DFT results

According to r2SCAN ΔSCF on r2SCAN+rVV10 geometries, a surface Al atom (bonded to 9 Al, and to C of the adsorbate; 0.1 Å above the adsorbate-free surface's top heavy atom) beside the adsorbed product of the step W(CO)6 → W(CO)5* + CO* on clean Al(111) surface (surface coverage 0.91 nm⁻²) (remark: its lab check passed, but had no case like this; the product may have lower forms) has a BE(Al 2p3/2) relative to the Fermi edge with single-line experimental calibration of 72.93 eV, an Al 2p3/2 binding energy shift relative to the substrate peak of 0.28 eV, an initial-state component of the Al 2p3/2 binding energy shift with respect to the substrate line of 0.19 eV and a relaxation contribution to the Al 2p3/2 chemical shift with respect to the substrate peak of 0.09 eV. At the r2SCAN ΔSCF on r2SCAN+rVV10 geometries level, a surface Al atom (bonded to 3 N, and to I of the adsorbate; 0.1 Å below the adsorbate-free surface's top heavy atom) beside reacted SiH2I2 (split into H2ISi (on Al and N) and I (on Al)) on clean (10-10)-oriented AlN surface (surface coverage 1.08 nm⁻²) (remark: its lab check passed, but had no case like this; its calibration, in a metal, may not carry over; other products may be lower) shows an Al 2p3/2 BE (vs. E_vac of the adsorbate-free surface, one-point calibration to experiment) of 77.80 eV. At the HSE06 ΔSCF on r2SCAN+rVV10 geometries level, a surface Al atom (bonded to 3 O, and to Se of the adsorbate; 0.3 Å above the adsorbate-free surface's top heavy atom) beside intact adsorbed H2Se on bare α-Al2O3(0001) (coverage 0.73 per nm²) (remark: its lab check passed, but had no case like this; its calibration, in a metal, may not carry over; at best metastable, as a reacted form is lower) shows an Al 2p3/2 BE (vs. E_vac of the adsorbate-free surface, one-point calibration to experiment) of 78.49 eV.